First-principles data

CrHf6PbSn (space group #174) by rSCAN (remark: doubtful: it includes the strain energy of another functional's geometry) -> enthalpy of mixing ΔH_mix from the P-62m end members Hf6CrSn2 and Hf6CrPb2 -0.304 meV atom⁻¹